Relaxed structures from a DFT study of a recoiling O atom in HfO2; monoclinic baddeleyite structure, axes a < b < c, β = 99°, bonded to 4 Hf, 192-atom cell at 0 K, 33° from pointing at a bonded neighbour, on a line that passes 0.9 Å from the O atom 2.5 Å ahead

They can include metastable forms, forms that only their symmetry keeps from distorting, and reference structures, such as a clean host or a free molecule. Many lattices were held, and may come from another functional. Learned potentials proposed many of the starting structures, and made any amorphous part.

A supercell after a recoil (64 Hf and 128 O atoms), relaxed in r2SCAN:
192
Lattice="8.4685 0 10.3744 6.806 -5.1587 -10.4056 10.183 10.3175 -0.0208" pbc="T T T"
Hf 10.615 -0.195 -9.423
Hf 15.635 4.926 -9.413
Hf 12.784 2.359 -8.954
Hf 7.789 -2.857 -8.867
O 9.407 -1.69 -8.753
O 14.499 3.453 -8.721
O 6.136 -3.933 -8.003
O 11.217 1.247 -7.986
O 11.722 -1.249 -7.789
O 16.806 3.88 -7.81
O 13.522 1.737 -7.086
O 8.394 -3.32 -7.048
Hf 10.196 -2.355 -6.797
Hf 15.262 2.777 -6.811
Hf 12.377 0.219 -6.369
O 19.308 4.606 -6.448
Hf 17.45 5.379 -6.439
O 9.002 -0.851 -6.115
O 14.111 -0.807 -6.143
O 14.078 4.266 -6.089
O 10.799 -3.81 -5.408
O 10.8 1.313 -5.37
O 15.889 1.35 -5.443
O 15.853 6.493 -5.43
O 6.23 -1.344 -5.239
O 11.29 -1.328 -5.196
O 11.293 3.817 -5.152
O 16.433 3.89 -5.221
O 19.181 2.907 -4.788
O 18.205 6.079 -4.614
O 8.004 0.849 -4.481
O 13.112 0.863 -4.486
O 13.102 5.996 -4.462
Hf 19.799 4.845 -4.299
Hf 4.64 -0.235 -4.206
Hf 9.718 -0.222 -4.211
Hf 14.858 -0.142 -4.204
Hf 9.713 4.933 -4.179
Hf 14.827 4.921 -4.204
Hf 17.382 2.554 -3.894
Hf 6.845 -2.817 -3.802
Hf 11.884 -2.835 -3.83
Hf 11.923 2.349 -3.754
Hf 6.828 2.354 -3.762
Hf 11.936 7.51 -3.761
O 13.64 -1.708 -3.589
O 3.49 -1.756 -3.5
O 8.57 -1.731 -3.507
O 8.554 3.406 -3.481
O 13.617 3.425 -3.493
O 18.438 4.12 -2.933
O 10.355 -3.936 -2.813
O 5.268 1.229 -2.791
O 10.355 1.219 -2.774
O 15.524 1.291 -2.83
O 10.373 6.401 -2.781
O 15.486 6.405 -2.843
O 5.796 -1.262 -2.596
O 10.895 -1.266 -2.585
O 10.852 3.877 -2.556
O 15.891 3.895 -2.594
O 21.046 3.878 -2.608
O 15.948 -1.244 -2.445
O 17.919 1.761 -2.028
O 12.624 -3.441 -1.928
O 12.695 1.633 -1.878
O 7.557 1.712 -1.853
O 17.789 6.836 -1.92
O 12.686 6.858 -1.869
Hf 14.306 -2.424 -1.784
Hf 9.299 -2.397 -1.626
Hf 9.271 2.79 -1.593
Hf 14.406 2.752 -1.649
Hf 19.531 2.907 -1.564
Hf 14.419 7.903 -1.628
Hf 16.741 0.377 -1.328
Hf 6.409 0.187 -1.164
Hf 11.475 0.19 -1.186
Hf 16.699 5.288 -1.22
Hf 11.513 5.353 -1.164
Hf 21.659 5.377 -1.216
O 23.441 4.377 -0.967
O 3.049 -0.875 -0.903
O 8.146 -0.871 -0.907
O 18.296 -0.873 -0.942
O 13.197 4.237 -0.91
O 8.129 4.325 -0.917
O 13.396 -0.903 -0.816
O 18.211 4.081 -0.579
O 15.147 -3.489 -0.201
O 15.087 1.142 -0.21
O 4.845 1.301 -0.188
O 9.945 1.313 -0.212
O 20.133 1.352 -0.206
O 15.065 6.401 -0.248
O 9.944 6.514 -0.205
O 20.102 6.472 -0.216
O 5.344 -1.38 0.016
O 10.461 -1.344 0.009
O 15.497 3.722 0.005
O 5.337 3.828 0.023
O 10.406 3.83 0.039
O 20.648 3.868 0.024
O 10.417 9.051 0.017
O 17.42 0.951 0.605
O 7.147 0.829 0.737
O 12.159 0.838 0.749
O 7.14 6.02 0.732
O 12.227 5.959 0.722
O 17.364 6.036 0.7
O 22.428 6.037 0.67
O 2.043 0.759 0.802
Hf 3.783 -0.293 1.042
Hf 8.858 -0.242 0.995
Hf 13.82 -0.124 1.033
Hf 8.842 4.945 0.998
Hf 13.963 4.912 0.97
Hf 19.031 4.929 1.065
Hf 11.057 -2.807 1.429
Hf 5.979 2.341 1.428
Hf 16.186 2.351 1.435
Hf 11.073 7.5 1.41
Hf 16.144 7.482 1.423
Hf 11.021 2.397 1.457
O 7.703 -1.745 1.701
O 12.757 -1.714 1.708
O 7.701 3.412 1.681
O 12.779 3.401 1.69
O 12.814 8.488 1.65
O 17.826 3.485 1.836
O 15.136 -1.225 2.403
O 4.397 1.249 2.397
O 9.484 1.236 2.4
O 14.585 1.273 2.398
O 9.47 6.39 2.377
O 14.593 6.38 2.385
O 19.71 6.415 2.417
O 10.012 -1.258 2.616
O 9.981 3.882 2.645
O 15.09 3.886 2.612
O 20.184 3.892 2.631
O 15.101 9.041 2.602
O 6.687 1.735 3.336
O 11.795 1.714 3.333
O 16.922 1.664 3.297
O 11.745 6.844 3.302
O 16.923 6.842 3.31
O 22.014 6.857 3.302
Hf 13.521 -2.38 3.552
Hf 8.399 2.778 3.614
Hf 13.518 2.795 3.595
Hf 18.617 2.788 3.621
Hf 18.616 7.94 3.575
Hf 13.408 7.945 3.696
Hf 5.522 0.174 4.026
Hf 10.635 0.201 4.022
Hf 15.741 0.201 4.003
Hf 10.612 5.341 4.044
Hf 15.735 5.355 4.012
Hf 20.838 5.361 4.041
O 12.381 -0.856 4.272
O 7.291 -0.845 4.275
O 17.429 4.249 4.349
O 12.357 4.3 4.28
O 9.085 1.314 4.998
O 14.168 1.304 4.982
O 14.224 6.416 4.981
O 19.262 6.469 4.995
O 9.586 -1.35 5.216
O 14.657 3.796 5.211
O 14.746 9.007 5.196
O 9.538 3.8 5.27
O 11.371 0.816 5.936
O 6.302 0.851 5.923
O 16.489 6.013 5.932
O 11.267 5.827 5.983
Hf 8.006 -0.237 6.172
Hf 13.087 4.946 6.181
Hf 10.238 2.339 6.638
Hf 15.286 7.517 6.591
O 11.966 3.371 6.877
O 17.041 8.575 6.861
O 8.649 1.224 7.594
O 13.743 6.405 7.594
O 14.242 3.902 7.808
O 19.356 9.063 7.8
O 10.967 1.709 8.533
O 16.036 6.917 8.524
Hf 12.692 2.773 8.778
Hf 17.768 7.963 8.753
Hf 9.824 0.207 9.243
Hf 14.878 5.393 9.194
